Computed values

compound & symmetry & system & observed & theory & remark & formation energy per atom [eV atom⁻¹] \\
\hline
GaCuMg4 & I422 & - & - & r2SCAN-L & doubtful: it includes the strain energy of another functional's geometry & -0.10 \\
Al2B3N3P2 & I-4m2 & - & - & r²SCAN & - & -0.46 \\
ReNbS4 & R3m & - & - & rev-vdW-DF2 & - & -0.84 \\
TlHBr2 & I4/mcm & - & - & WC & - & -0.78 \\
9R perovskite barium metasilicate & - & - & BaSiO3 (amorphous): formation enthalpy = -376 kcal/mol (298 K, glassy) & SevenNet-0 (machine-learned potential) & - & -2.74 \\
BaPbTa2O6 & P4/mmm & - & - & GGA-PBEsol & - & -2.57 \\
ordered GeS0.4Se1.6 & C2/m & - & - & r2SCAN+rVV10 & - & -0.20 \\
AgAuLa2Si2 & P-6m2 & - & - & vdW-DF-cx & doubtful: it includes the strain energy of another functional's geometry & -0.70 \\
Fe7Ni5 & Pmm2 & - & - & HSE & doubtful: it includes the strain energy of another functional's geometry & -0.06 \\
TlLa2RbSe4 & P-6m2 & - & - & HSE & - & -1.82 \\
Fe6CdSi & R-3m & spins ferromagnetic & - & LAK & doubtful: it includes the strain energy of another functional's geometry & 0.28 \\
TlMoOF2 & P4/mmm & - & - & MS0 & doubtful: it includes the strain energy of another functional's geometry & -1.59 \\
AlGa3NAs3 & Pmm2 & - & - & r2SCAN+rVV10 & doubtful: it includes the strain energy of another functional's geometry & -0.42 \\
PtZr2HfSe8 & P1 & - & - & rev-vdW-DF2 & - & -1.07 \\
Ag2NaRbTe2 & P-3m1 & - & - & r2SCAN+rVV10 & doubtful: it includes the strain energy of another functional's geometry & -0.69 \\
Y4Ag3Hg & P4/mmm & - & - & PET-MAD-S 1.6 (machine-learned potential) & - & -0.40 \\
Bi2In2Se5 & P-3m1 & - & - & rev-vdW-DF2 & - & -0.41 \\
TaGe & F-43m & - & - & r²SCAN & - & 0.97 \\
Sc2CdO4 & P-42m & - & - & MACE-MPA-0 (machine-learned potential) & - & -2.73 \\
Ca5Mg4Al & P4/mmm & - & - & HSE & - & -0.10 \\
PbSnBe2As4 & I-4 & - & - & GGA-PBEsol & - & -0.08 \\
silver aluminium oxide & Pna21 & - & - & PBEsol+D3(BJ) & doubtful: it includes the strain energy of another functional's geometry & -1.82 \\
Ti2WSe6 & P-31m & - & - & GGA-PBEsol & - & -0.70 \\
Ti2Cr2N3 & I4/mmm & - & - & GGA-PBEsol & - & -1.25 \\
Y6Cu4AgAu & I4/mmm & - & - & LDA & doubtful: it includes the strain energy of another functional's geometry & -0.37 \\
CoCr & P-6m2 & - & - & RPA@r2SCAN & - & 0.19 \\
GaIn6Sb7 & R3 & - & - & r²SCAN & - & -0.24 \\
SrLaO2Br & I4mm & - & - & SevenNet-l3i5+D3(BJ) (machine-learned potential) & - & -3.05 \\
Ba3Ta2CrO9 & P-3m1 & - & - & HSE & doubtful: it includes the strain energy of another functional's geometry & -2.94 \\
Zn4Au4ScYSr2 & C2/m & - & - & PET-OMat-S (machine-learned potential) & - & -0.63 \\
In3B2P5 & R-3m & - & - & vdW-DF-cx & doubtful: it includes the strain energy of another functional's geometry & 0.33 \\
Cu5GaAl4 & P4/mmm & - & - & LAK & doubtful: it includes the strain energy of another functional's geometry & -0.10 \\